Calculated properties

rSCAN gives In1 O7 Sc1 Si2 in Imma a harmonic average of the effective mass of holes over crystal directions of 1.135 m_e.

DFT (r2SCAN) predicts that Fe1 In6 Os1 in Pmn2₁ has a harmonic average of the effective mass of holes over crystal directions of 0.923 m_e, a median of the optical transition energies of 2.581 eV and an excess enthalpy over a mechanical mixture of P42/mnm OsIn₃ and P42/mnm FeIn₃ of 1.913 meV per atom.

DFT (PBEsol) gives Ba1 Br6 Ca2 in P3̄1m (remark: doubtful) a harmonic average of the effective mass of holes over crystal directions of 1.588 m_e.

TASK predicts that Ca4 Ge1 S5 in I4 has a harmonic average of the effective mass of holes over crystal directions of 0.860 m_e.

vdW-DF3-opt1 predicts that Cd4Hg2MgZnTe8 in P1 has a harmonic average of the effective mass of holes over crystal directions of 0.094 m_e and an excess enthalpy over a mechanical mixture of Cm Cd₂HgZnTe₄ and Cm Cd₂HgMgTe₄ of 0.680 meV per atom.

r2SCAN+D3(BJ) predicts that a 2D sheet of Ga2 S1 Se1 in R3m (2 layers) has a harmonic average of the effective mass of holes over crystal directions of 3.596 m_e.

DFT (r2SCAN) gives Sr2Al2O5 in Ima2 (remark: doubtful) a harmonic average of the effective mass of holes over crystal directions of 1.436 m_e.

MS1 gives a 2D sheet of Mo1 S1 Se1 in R3m (4 layers) a harmonic average of the effective mass of holes over crystal directions of 0.954 m_e.

r2SCAN+D4+SOC predicts that Hg1 S2 Zn1 in Pna2₁ has a harmonic average of the effective mass of holes over crystal directions of 0.378 m_e.

r2SCAN+D3(BJ) gives a 2D sheet of Mo4 S5 Se2 Te1 in Pm (2 layers) a harmonic average of the effective mass of holes over crystal directions of 1.461 m_e.

DFT (PBEsol) predicts that Cl6 Ge1 Na2 Pb1 in R3 has a harmonic average of the effective mass of holes over crystal directions of 0.663 m_e, a polycrystalline shear modulus in the Voigt-Reuss-Hill approximation of 6.27 GPa, an E_VRH of 16.98 GPa, an elastic stiffness coefficient c11 of 25.67 GPa, an elastic stiffness coefficient c12 of 16.25 GPa and an elastic stiffness coefficient c13 of 15.82 GPa.

AM05 gives Ba1 Bi1 Cu1 Se3 in P2₁/m (remark: doubtful) a harmonic average of the effective mass of holes over crystal directions of 1.320 m_e.

DFT (PBEsol) gives Li1 O2 Ta1 in P6₃/mmc a harmonic average of the effective mass of holes over crystal directions of 0.649 m_e, a polycrystalline shear modulus in the Voigt-Reuss-Hill approximation of 115.4 GPa, an E_VRH of 283.2 GPa, an elastic stiffness coefficient c11 of 478.8 GPa and an elastic stiffness coefficient c12 of 119.3 GPa.

r2SCAN+D3(BJ)-ATM gives Li2BrI in Cm (remark: doubtful) a harmonic average of the effective mass of holes over crystal directions of 1.252 m_e.

MS0 gives Ca3 O12 Sr1 Zr4 in Pm (remark: doubtful) a harmonic average of the effective mass of holes over crystal directions of 2.869 m_e.

hybrid DFT (HSE06) gives Li2AgAsS4 in I-42m a harmonic average of the effective mass of holes over crystal directions of 1.239 m_e.

HSE12 gives Ba1 Bi4 S12 Sr1 in C2/m (remark: doubtful) a harmonic average of the effective mass of holes over crystal directions of 1.320 m_e.

DFT (LDA) predicts that Hf2Te3SCl4 in Cm has a harmonic average of the effective mass of holes over crystal directions of 0.789 m_e.

DFT (PBEsol) predicts that Nb2CoIrPb2 in P-4m2 (remark: doubtful) has a harmonic average of the effective mass of holes over crystal directions of 0.399 m_e.

DFT (r2SCAN) predicts that LaSO in Cmce (remark: doubtful) has a harmonic average of the effective mass of holes over crystal directions of 0.907 m_e.

PBEsol+D3 gives Br4 Cs1 Li2 Rb1 in Imm2 (remark: doubtful) a harmonic average of the effective mass of holes over crystal directions of 1.091 m_e.

MS0 predicts that S3 Sn1 Sr1 in R3̄ (remark: doubtful) has a harmonic average of the effective mass of holes over crystal directions of 1.300 m_e.

r2SCAN+rVV10+SOC gives K1 Li2 Lu1 Sb2 in P3̄m1 a harmonic average of the effective mass of holes over crystal directions of 0.180 m_e.

r2SCAN+rVV10 predicts that HfZrSSe3 in Cm has a harmonic average of the effective mass of holes over crystal directions of 0.299 m_e.

MS-PBEl predicts that CsK2At3 in P-3m1 has a harmonic average of the effective mass of holes over crystal directions of 1.240 m_e.

DFT (PBEsol) predicts that Ba2 O5 S1 in C2 has a harmonic average of the effective mass of holes over crystal directions of 1.892 m_e and a maximum zone-centre vibrational frequency of the computational cell of 888.6 cm-1.

DFT (LDA) predicts that F8 Ga2 Ti1 in C2/m has a harmonic average of the effective mass of holes over crystal directions of 1.058 m_e.

DFT (PBEsol) predicts that Al2CO in I-42d has a harmonic average of the effective mass of holes over crystal directions of 1.280 m_e, a polycrystalline shear modulus in the Voigt-Reuss-Hill approximation of 78.23 GPa, an E_VRH of 201.7 GPa, an elastic stiffness coefficient c11 of 197.9 GPa and an elastic stiffness coefficient c12 of 147.8 GPa.

DFT (PBEsol) gives yttrium zirconate (Y₂Zr₂O₇) in C2/m (remark: doubtful) a harmonic average of the effective mass of holes over crystal directions of 1.773 m_e.

TASK predicts that Ag2 Hf1 Rb2 Te4 in C222 has a harmonic average of the effective mass of holes over crystal directions of 0.817 m_e.

DFT (r2SCAN) predicts that Cd5 S1 Se3 Te1 in R3m has a harmonic average of the effective mass of holes over crystal directions of 0.280 m_e.

MS-PBEl predicts that InBiS in C2/m has a harmonic average of the effective mass of holes over crystal directions of 0.200 m_e.